{"compound": "SrAlTaO5(100)", "space_group": "C2/c", "system": "against: GaN", "method": "HSE06, as a correction to r2SCAN", "remark": "about 0.5 eV less on a face of like energy", "HSE06 ionisation potential (IP) [eV]": 7.66, "HSE06 electron affinity [eV]": 2.10}
{"compound": "In2N2HCl(0001)", "space_group": "P-3m1", "method": "HSE06, as a correction to r2SCAN+rVV10", "HSE06 ionisation potential (IP) [eV]": 7.80, "HSE06 electron affinity of the most stable surface [eV]": 6.27}
{"compound": "MgMo3F20(100)", "space_group": "C2/m", "method": "HSE06, as a correction to r2SCAN+U+rVV10", "HSE06 ionisation potential (IP) [eV]": 11.75, "HSE06 electron affinity of the most stable surface [eV]": 6.36}
{"compound": "CrNb4V2SiO20", "space_group": "P-4", "system": "(001) surface", "method": "HSE06, as a correction to r2SCAN+rVV10", "HSE06 ionisation potential (IP) [eV]": 9.91, "HSE06 electron affinity of the most stable surface [eV]": 6.70}
{"compound": "Cd(SH)Cl(10-10)", "space_group": "P63mc", "system": "atoms: as cut", "method": "HSE06, as a correction to r2SCAN+rVV10", "HSE06 ionisation potential (IP) [eV]": 7.59, "HSE06 electron affinity [eV]": 3.91}
{"compound": "YSnF7", "space_group": "P21", "system": "(001) surface, against: Si", "method": "HSE06, as a correction to r2SCAN+rVV10", "HSE06 ionisation potential (IP) [eV]": 12.12, "HSE06 electron affinity [eV]": 4.62}
{"compound": "LiCaTeI(0001)", "space_group": "P-3m1", "system": "against: InP", "method": "HSE06, as a correction to r2SCAN+rVV10", "HSE06 ionisation potential (IP) [eV]": 6.46, "HSE06 electron affinity [eV]": 2.85}
{"compound": "YScO3", "space_group": "Pnma", "system": "(112) surface, against: SiC", "method": "HSE06, as a correction to r2SCAN", "HSE06 ionisation potential (IP) [eV]": 7.44, "HSE06 electron affinity [eV]": 1.07}
{"compound": "Ca4La2Ga5Hf2Si4BO28(100)", "space_group": "C2", "system": "against: SiC", "method": "HSE06, as a correction to r2SCAN", "HSE06 ionisation potential (IP) [eV]": 7.97, "HSE06 electron affinity [eV]": 2.07}
{"compound": "WSeS", "space_group": "P-3m1", "system": "(0001) surface", "method": "HSE06, as a correction to r2SCAN+rVV10", "remark": "about 0.7 eV less on a face of like energy", "HSE06 ionisation potential (IP) [eV]": 5.38, "HSE06 electron affinity [eV]": 4.27}
{"compound": "CdNiHf2O7(101)", "space_group": "Cmcm", "method": "HSE06, as a correction to r2SCAN", "remark": "a learned potential puts a cut that couldn't be used 0.13 J/m² lower", "HSE06 ionisation potential (IP) [eV]": 7.90, "HSE06 electron affinity [eV]": 6.00}
{"compound": "Cd2SCl2(0001)", "space_group": "P-3m1", "method": "HSE06, as a correction to r2SCAN+rVV10", "HSE06 ionisation potential (IP) [eV]": 7.47, "HSE06 electron affinity of the most stable surface [eV]": 4.43}
{"compound": "wurtzite BAs(10-10)", "space_group": "P63mc", "method": "HSE06, as a correction to r2SCAN+rVV10", "HSE06 ionisation potential (IP) [eV]": 4.88, "HSE06 electron affinity of the most stable surface [eV]": 3.11}
{"compound": "rhombohedral GaF3(01-12)", "system": "against: GaAs", "method": "HSE06, as a correction to r2SCAN+rVV10", "remark": "about 1.1 eV less on a face of like energy", "HSE06 ionisation potential (IP) [eV]": 13.35, "HSE06 electron affinity [eV]": 5.95}
{"compound": "CsMgGaTe3(010)", "space_group": "Cmcm", "method": "HSE06, as a correction to r2SCAN+rVV10", "HSE06 ionisation potential (IP) [eV]": 2.77, "HSE06 electron affinity [eV]": 1.55}
{"compound": "Y7Cu3Te12", "space_group": "P1", "system": "(-113) surface", "method": "HSE06, as a correction to r2SCAN+rVV10", "remark": "a learned potential puts a cut that couldn't be used 0.21 J/m² lower", "HSE06 ionisation potential (IP) [eV]": 5.04, "HSE06 electron affinity of the most stable surface [eV]": 4.04}
{"compound": "GeSi2O6", "space_group": "P42/mnm", "system": "(100) surface, against: GaAs", "method": "HSE06, as a correction to r2SCAN+rVV10", "remark": "about 0.8 eV less on a face of like energy", "HSE06 ionisation potential (IP) [eV]": 9.62, "HSE06 electron affinity [eV]": 3.67}
{"compound": "LuScAl2O6(121)", "space_group": "P21/m", "system": "against: InP", "method": "HSE06, as a correction to r2SCAN", "HSE06 ionisation potential (IP) [eV]": 8.13, "HSE06 electron affinity [eV]": 1.33}
{"compound": "Bi(SO3)F", "space_group": "P21/m", "system": "(100) surface", "method": "HSE06, as a correction to r2SCAN+rVV10", "HSE06 ionisation potential (IP) [eV]": 7.17, "HSE06 electron affinity of the most stable surface [eV]": 2.29}
{"compound": "fergusonite LaNbO4(010)", "system": "against: InP", "method": "HSE06, as a correction to r2SCAN", "HSE06 ionisation potential (IP) [eV]": 7.88, "HSE06 electron affinity [eV]": 2.54}
{"compound": "NiMo2O7(0001)", "space_group": "P-3", "method": "HSE06, as a correction to r2SCAN+U+rVV10", "HSE06 ionisation potential (IP) [eV]": 9.95, "HSE06 electron affinity of the most stable surface [eV]": 6.57}
{"compound": "Ba2AsF(0001)", "space_group": "R-3m", "method": "HSE06, as a correction to r2SCAN+rVV10", "HSE06 ionisation potential (IP) [eV]": 2.64, "HSE06 electron affinity of the most stable surface [eV]": 1.01}
{"compound": "YHfTaO6(201)", "space_group": "P212121", "system": "against: GaAs", "method": "HSE06, as a correction to r2SCAN", "remark": "about 0.8 eV more on a face of like energy", "HSE06 ionisation potential (IP) [eV]": 7.42, "HSE06 electron affinity [eV]": 1.58}
{"compound": "NaLiCdSnS4(112)", "space_group": "P2/m", "method": "HSE06, as a correction to r2SCAN+rVV10", "HSE06 ionisation potential (IP) [eV]": 5.88, "HSE06 electron affinity [eV]": 4.55}
{"compound": "Rb2LiAlAs2", "space_group": "Pmma", "system": "(101) surface", "method": "HSE06, as a correction to r2SCAN+rVV10", "remark": "about 1.1 eV more on a face of like energy", "HSE06 ionisation potential (IP) [eV]": 2.32, "HSE06 electron affinity of the most stable surface [eV]": 1.77}
{"compound": "HfNF(100)", "space_group": "Pmmn", "system": "atoms: as cut", "method": "HSE06, as a correction to r2SCAN+rVV10", "HSE06 ionisation potential (IP) [eV]": 4.53, "HSE06 electron affinity [eV]": 1.07}
{"compound": "CsTbTeCl2(100)", "space_group": "P4/mbm", "method": "HSE06, as a correction to r2SCAN+rVV10", "remark": "4f levels left out", "HSE06 ionisation potential (IP) [eV]": 5.53, "HSE06 electron affinity [eV]": 3.16}
{"compound": "BaTiN2(010)", "space_group": "Pbca", "method": "HSE06, as a correction to r2SCAN+rVV10", "HSE06 ionisation potential (IP) [eV]": 2.22, "HSE06 electron affinity of the most stable surface [eV]": -0.36}
{"compound": "Ni3Mo4O15(001)", "space_group": "P-1", "method": "HSE06, as a correction to r2SCAN+U+rVV10", "HSE06 ionisation potential (IP) [eV]": 9.33, "HSE06 electron affinity [eV]": 5.96}
{"compound": "Cs2Cu2TiGeO6(010)", "space_group": "P2/c", "method": "HSE06, as a correction to r2SCAN+rVV10", "HSE06 ionisation potential (IP) [eV]": 2.58, "HSE06 electron affinity of the most stable surface [eV]": 0.01}
{"compound": "RbKCuP", "space_group": "Pbcm", "system": "(100) surface", "method": "HSE06, as a correction to r2SCAN+rVV10", "HSE06 ionisation potential (IP) [eV]": 1.43, "HSE06 electron affinity of the most stable surface [eV]": -0.49}
{"compound": "ThHfO4(010)", "space_group": "C2/c", "system": "against: InP", "method": "HSE06, as a correction to r2SCAN", "remark": "about 0.9 eV less on a face of like energy", "HSE06 ionisation potential (IP) [eV]": 8.35, "HSE06 electron affinity [eV]": 1.90}